Calculated properties

| compound | space group | case | theory | remark | result |
|---|---|---|---|---|---|
| Ca2Sc2Si2O | I4/mmm, no. 139 | at a temperature of 600 K | r²SCAN | metallic, and in good metals electrons carry most of the heat; the lattice part leaves out scattering by electrons, so may be too high | a-axis lattice thermal conductivity 4.9 W m⁻¹ K⁻¹; κph ∥ b 4.9 W m⁻¹ K⁻¹; κL along c 2.0 W m⁻¹ K⁻¹ |
| Y6Al2SiS14 | P3 | at 300 K | r²SCAN | - | κph 1.8 W m⁻¹ K⁻¹; lattice contribution to thermal conductivity in the isotopically pure limit 1.8 W m⁻¹ K⁻¹; lattice thermal conductivity of a polycrystal with 100 nm grains 1.3 W m⁻¹ K⁻¹; lattice thermal diffusivity αL 1.0 mm²/s; isochoric volumetric heat capacity 1.75 MJ/(m³ K); specific-heat-weighted anharmonic phonon linewidth in percent of frequency 2.3 |
| HoMoO4Cl | C2/m, no. 12 | at a temperature of 300 K | r²SCAN | - | a-axis lattice thermal conductivity 1.8 W m⁻¹ K⁻¹; κph ∥ b 1.8 W m⁻¹ K⁻¹; κL along c 2.1 W m⁻¹ K⁻¹ |
| SrZrSi2O7 | C2, no. 5 | at a temperature of 300 K | r²SCAN | - | a-axis lattice thermal conductivity 3.9 W m⁻¹ K⁻¹; κph ∥ b 2.4 W m⁻¹ K⁻¹; κL along c 4.6 W m⁻¹ K⁻¹ |
| beta-YF3 | - | at a temperature of 300 K | r²SCAN | - | a-axis lattice thermal conductivity 5.0 W m⁻¹ K⁻¹; κph ∥ b 5.0 W m⁻¹ K⁻¹; κL along c 3.2 W m⁻¹ K⁻¹ |
| MnVSbO6 | Pbcn, no. 60 | at a temperature of 300 K | r2SCAN+U | - | a-axis lattice thermal conductivity 7.5 W m⁻¹ K⁻¹; κph ∥ b 4.2 W m⁻¹ K⁻¹; κL along c 11 W m⁻¹ K⁻¹ |
| BaAu2GeSe2S2 | C2, no. 5 | at a temperature of 300 K | r2SCAN+rVV10 | - | κph 1.2 W m⁻¹ K⁻¹; lattice contribution to thermal conductivity in the isotopically pure limit 1.2 W m⁻¹ K⁻¹; lattice thermal conductivity of a polycrystal with 100 nm grains 0.90 W m⁻¹ K⁻¹; lattice thermal diffusivity αL 0.79 mm²/s; isochoric volumetric heat capacity 1.49 MJ/(m³ K); specific-heat-weighted anharmonic phonon linewidth in percent of frequency 2.8 |
| RuIrF6 | R-3 | at 300 K | r²SCAN | - | κph 18 W m⁻¹ K⁻¹; lattice contribution to thermal conductivity in the isotopically pure limit 18 W m⁻¹ K⁻¹; lattice thermal conductivity of a polycrystal with 100 nm grains 11 W m⁻¹ K⁻¹; lattice thermal diffusivity αL 6.7 mm²/s; isochoric volumetric heat capacity 2.74 MJ/(m³ K); specific-heat-weighted anharmonic phonon linewidth in percent of frequency 1.9 |